Calculated properties

FeTlS2 [#131] / r²SCAN+rVV10 / net magnetization 0.00 μB/atom
TlCaBr2Cl [Amm2] / r²SCAN+rVV10 / net magnetization 0.00 μB/atom
RaBe2N2 [I4/mcm] / DFT-r2SCAN / net magnetization 0.00 μB/atom
ZnBa2Si2O7 [#15] / r²SCAN+rVV10 / net magnetization 0.00 μB/atom
TlCs3Br4 [#25] / r²SCAN+rVV10 / net magnetization 0.00 μB/atom
hafnium tin carbide [#166] / DFT-r2SCAN / net magnetization 0.00 μB/atom
ScHg2CsCl6 [#119] / r²SCAN+rVV10 / net magnetization 0.00 μB/atom
Cu3Sr2O5 [#65] / vdW-DF-cx / net magnetization 0.00 μB/atom
BiTe3 [#166] / optB86b-vdW / net magnetization 0.00 μB/atom
Ti4Nb2O13 [C2/c] / DFT-r2SCAN / net magnetization 0.00 μB/atom
Ba2PtHg [Fm-3m] / DFT-r2SCAN / net magnetization 0.00 μB/atom
magnesium indium selenide [#166] / HSE06+D3 / net magnetization 0.00 μB/atom
CoNbB2 [#62] / DFT-r2SCAN / net magnetization 0.00 μB/atom
SnI2 [P-3m1] / r²SCAN+rVV10 / net magnetization 0.00 μB/atom
Ba8Ge [#225] / DFT-r2SCAN / net magnetization 0.15 μB/atom
Zn2Li [#191] / DFT-r2SCAN / net magnetization 0.00 μB/atom